First-principles data

VPt2S6 (P-3m1), Cr substituting for V, 1 in 4 by MACE-MPA-0 (machine-learned potential) (remark: doubtful: it includes the strain energy of another functional's geometry) -> ΔE_sub 0.69 eV
MgAgInSe3 (Cm), (010) surface, 8.5 Å film by PET-OMat-S+D3(BJ) (machine-learned potential) -> γ_surf 0.48 J m⁻²
Ag2HgGeO2Te2 (C2) by MACE-MPA-0 (machine-learned potential) -> Debye temperature (elastic) 156.4 K
MgPt5P (P4/mmm), Pb on the Mg site, 1 in 4 by r2SCAN meta-GGA -> average DOS within approximately ±0.4 eV of the Fermi level 0.297 states/eV per atom
layered perovskite NaLaTiO4, (100) facet, 7.5 Å film by r2SCAN+D3(BJ) -> ionization energy 5.23 eV
Ta4NbVN6 (P-6), neutral Ta vacancy defect (site 1 of 3), 36-atom cell by r2SCAN meta-GGA -> average displacement of first-nearest-neighbor atoms away from the defect site 0.039 Å, maximum displacement of a host atom from its unrelaxed position 0.041 Å
La2Fe2Al2C (C2/m) by DFT-LDA (remark: doubtful: it includes the strain energy of another functional's geometry) -> E_f -0.31 eV atom⁻¹
MgCdZnTe3 (Imm2), (010) facet, 8.9 Å film by HSE06 hybrid DFT -> γ_surf 0.27 J m⁻²
RhAuCu2 (P4/mmm) by DFT-LDA -> average DOS within approximately ±0.2 eV of the Fermi level 1.034 states/eV per atom, average Fermi velocity 2.956 10⁵ m/s, elastic stiffness coefficient c11 261.7 GPa, elastic stiffness coefficient c12 168.1 GPa, elastic stiffness coefficient c13 210.6 GPa, elastic stiffness coefficient c33 203.4 GPa
barium hafnium sulfide (BaHfS3) (R-3c), (10-10) facet, 4.1 Å film by PET-MAD-S 1.6 (machine-learned potential) -> γ_surf 0.50 J m⁻²
Zr2O (P4_2/mnm), (001) facet, 4.9 Å film by r2SCAN meta-GGA -> calculated band-gap energy 0.00 eV
TiMo6Co (C2/m), neutral Mo vacancy (next to 2 Co, 10 Mo and 2 Ti), 24-atom cell by r2SCAN meta-GGA -> average displacement of first-nearest-neighbor atoms away from the defect site -0.020 Å, maximum displacement of a host atom from its unrelaxed position 0.089 Å
NiCu5Al6 (Cmmm) by r2SCAN meta-GGA -> atomic volume 12.7 Å³/atom
Mo2SeTe3, neutral Te vacancy defect (site 1 of 3) in a sheet, 36-atom cell by HSE12 (remark: doubtful) -> work function Φ 4.43 eV
Au6Cu5 (Immm), (001) facet, 11.8 Å film by HSEsol (remark: doubtful: it includes the strain energy of another functional's geometry) -> γ_surf 1.27 J m⁻²
Cu2CdSnTe4 (I-42m), Ge on the Te site, 1 in 16 by HSE06 hybrid DFT -> calculated gap between the highest occupied and lowest unoccupied levels 0.000 eV
RbCaBrI2 (P2_1/m), Se on the Br site, 1 in 6 by HSE06 hybrid DFT (remark: doubtful: the result may have an error that comes from the set-up or the analysis) -> maximum site-projected spin moment 0.694 μ_B
In2GaP2As (P-3m1) by optB88-vdW -> average DOS within approximately ±0.4 eV of the Fermi level 0.465 states/eV per atom
WCr4Al (F-43m) by r2SCAN meta-GGA -> average DOS within approximately ±0.4 eV of the Fermi level 0.591 states/eV per atom
V3WCo4Ge4 (Pm) by r2SCAN meta-GGA -> density ρ 9.397 g cm⁻³, avg. NN distance r_NN 2.376 Å, lattice parameter along the a axis 6.061 Å, b 3.625 Å, cell parameter along the c axis 6.940 Å, ∠(a, c) of the conventional cell 90.11 °
PdNi3 (P4/mmm) by BLYP+SOC -> average DOS within approximately ±0.2 eV of the Fermi level 1.512 states/eV per atom, maximum site-projected spin moment 0.661 μ_B, maximum absolute m_orb over all atomic sites 0.051 μ_B
silicon ditelluride (SiTe2), Sn on the Si site in a sheet, 1 in 8 by TPSS -> EA 3.85 eV
In8Te4Se3S (Pm), neutral Te vacancy defect (site 1 of 4), 32-atom cell, from the pure elements by MACE-MPA-0+D3(BJ) (machine-learned potential) -> E_f 1.72 eV
Pd5AgSn3 (P6_3/mcm) by DFT-LDA -> average DOS within approximately ±0.4 eV of the Fermi level 0.356 states/eV per atom